Simulation summary

monoclinic La$_{3}$YNi$_{4}$O$_{10}$ (Pm)
functional: PET-MAD-S 1.6 (machine-learned potential)
shear modulus (Hill average): 54.31 GPa
Young's modulus (Hill average): 143.7 GPa
highest zone-centre vibration of the computed cell: 594.9 cm⁻¹
energy of mixing from La2Ni2O5 and Y2Ni2O5 in the P42/m structure: 7.158 meV/atom
Poisson's ratio (Hill average): 0.323
longitudinal speed of sound in a polycrystal: 5.638 km/s

Ni3Sn-type Ni$_{3}$In
functional: TPSS
net magnetic moment: 0.15 μB per atom

hexagonal Sc$_{2}$SbSe (P$\bar{6}$m2), (11$\bar{2}$0) surface plane, 9.8 Å thick film
functional: r2SCAN
density of states within about 0.2 eV of the Fermi level: 0.476 states/eV per atom

cubic HoB$_{12}$ (Fm$\bar{3}$m), (001) surface plane, 7.4 Å thick film
functional: LDA+U+SOC
remark: doubtful
density of states within about 0.2 eV of the Fermi level: 0.307 states/eV per atom

In4PAs3 (Pmn21), (100) surface, 6.4 Å film
functional: PBEsol
surface energy: 0.64 J/m²

trigonal Y$_{3}$CoAl$_{3}$Si$_{2}$ (P31m), $\mathrm{Co_{Al}}^{0}$, 27-atom cell, μ$_{i}$ = μ$_{i}$(pure element)
functional: r2SCAN
formation energy: 0.98 eV

hexagonal Mg$_{14}$CrGa (P$\bar{6}$m2), $\mathrm{Cr_{Mg}}^{0}$ (next to 1 Cr, 1 Ga and 10 Mg), 32-atom cell, μ$_{i}$ = μ$_{i}$(pure element)
functional: r2SCAN
formation energy: 0.74 eV

orthorhombic Ti$_{2}$VGe$_{6}$ (C222), (001) surface plane, 20.0 Å thick film
functional: PBEsol
calculated band gap: 0.00 eV

cubic BaIr$_{2}$ (P4$_{3}$32)
functional: LDA
density of states within about 0.4 eV of the Fermi level: 0.626 states/eV per atom

beta-BiF$_{3}$, (100) surface plane, 6.5 Å thick film
functional: vdW-DF3-opt1
remark: doubtful: it includes the strain energy of another functional's geometry
surface energy: 0.70 J/m²

triclinic Ca$_{4}$TiN$_{4}$ (P$\bar{1}$), $\mathrm{Bi_{Ti}}$, 1 in every 4 substituted
functional: PBEsol
substitution energy: 6.31 eV

K3Ta2NbO9 (Cmmm), neutral Ta vacancy, 30-atom cell
functional: TM
net spin moment of the cell: 5 μB
largest spin moment on one atom: 0.843 μB